DFT results

Crystal & Space group & Case & Functional & Remark & Result \\
\hline
ordered Sn$_{0.3}$Ge$_{0.3}$Si$_{0.4}$ & No. 8 & neutral Sn vacancy defect (VSn) (next to 4 Ge), 30-atom cell, chemical potentials of the pure elements & r²SCAN & doubtful: it includes the strain energy of another functional's geometry & formation energy 2.1 eV \\
Hf$_{3}$TaNb$_{2}$N$_{6}$ & No. 156 & S substituting for N (SN) (site 1 of 6), 5.56% S doping & DFT-LDA & - & mean density of states in a window of roughly ±0.4 eV centred on E$_{F}$ 0.311 states/eV per atom \\